Computed values

Compound  Symmetry  Case  Method  Remark  Result
4H-SiC  P63mc  Mg on Si's site next to P on C's site, in its lowest form at each charge  DD-r²SCAN  not checked against measurements  lowest principal value of the defect elastic dipole, q = -1, Fermi energy at the valence-band maximum (expansion positive) 21.9 eV; elastic dipole P_mid (intermediate eigenvalue, positive for outward expansion of the crystal), charge -1, E_F = VBM 28.9 eV; maximum eigenvalue of the elastic dipole tensor P_ij for q = -1 and E_F = E_VBM (positive = expansive) 28.9 eV
rock-salt magnesium oxide  -  Al_Mg–Li_Mg center, most favourable atomic arrangement for each defect charge  HSEsol  not checked against measurements  lowest eigenvalue of the elastic dipole tensor in charge state 0 (positive for lattice expansion) -5.9 eV; intermediate eigenvalue of the elastic dipole tensor in charge state 0 (positive for lattice expansion) -4.8 eV; elastic dipole tensor, max. principal value (q = 0, > 0 for expansion) -4.7 eV
alpha-germanium  -  Sb_Ge–V_Ge center, most favourable atomic arrangement for each defect charge  HSE06 hybrid DFT  -  lowest eigenvalue of the elastic dipole tensor in charge state 0 (positive for lattice expansion) -13.3 eV; intermediate eigenvalue of the elastic dipole tensor in charge state 0 (positive for lattice expansion) -2.1 eV; elastic dipole tensor, max. principal value (q = 0, > 0 for expansion) 2.7 eV
CuAu-type GaInAs2  -  S_As, ordered alloy, lowest-energy configuration for each charge state  DD-r²SCAN  not checked against measurements  lowest principal value of the defect elastic dipole, q = +1, Fermi energy at the valence-band maximum (expansion positive) -2.5 eV; elastic dipole P_mid (intermediate eigenvalue, positive for outward expansion of the crystal), charge +1, E_F = VBM -0.3 eV; maximum eigenvalue of the elastic dipole tensor P_ij for q = +1 and E_F = E_VBM (positive = expansive) 0.8 eV
baddeleyite-type hafnia  -  N_O–Nb_Hf center, most favourable atomic arrangement for each defect charge  r2SCAN meta-GGA  the supercell may bias an open shell's anisotropy; not checked against measurements  lowest principal value of the defect elastic dipole, q = -1, Fermi energy at the valence-band maximum (expansion positive) -1.3 eV; elastic dipole P_mid (intermediate eigenvalue, positive for outward expansion of the crystal), charge -1, E_F = VBM -1.0 eV; maximum eigenvalue of the elastic dipole tensor P_ij for q = -1 and E_F = E_VBM (positive = expansive) 4.9 eV
corundum (aluminum oxide)  -  Ca_Al–F_O center, most favourable atomic arrangement for each defect charge  DD-r²SCAN  not checked against measurements  lowest principal value of the defect elastic dipole, q = -2, Fermi energy at the valence-band maximum (expansion positive) 10.0 eV; elastic dipole P_mid (intermediate eigenvalue, positive for outward expansion of the crystal), charge -2, E_F = VBM 38.8 eV; maximum eigenvalue of the elastic dipole tensor P_ij for q = -2 and E_F = E_VBM (positive = expansive) 44.3 eV
C  Fd-3m  Fe on C's site, in its lowest form at each charge  r2SCAN meta-GGA  -  lowest principal value of the defect elastic dipole, q = -1, Fermi energy at the valence-band maximum (expansion positive) 21.0 eV; elastic dipole P_mid (intermediate eigenvalue, positive for outward expansion of the crystal), charge -1, E_F = VBM 21.0 eV; maximum eigenvalue of the elastic dipole tensor P_ij for q = -1 and E_F = E_VBM (positive = expansive) 31.5 eV
hexagonal gallium nitride  -  Sn_Ga–N_i center, most favourable atomic arrangement for each defect charge  HSE06 hybrid DFT  the pair may not be bound; not checked against measurements  lowest principal value of the defect elastic dipole, q = +2, Fermi energy at the valence-band maximum (expansion positive) 17.6 eV; elastic dipole P_mid (intermediate eigenvalue, positive for outward expansion of the crystal), charge +2, E_F = VBM 25.0 eV; maximum eigenvalue of the elastic dipole tensor P_ij for q = +2 and E_F = E_VBM (positive = expansive) 32.9 eV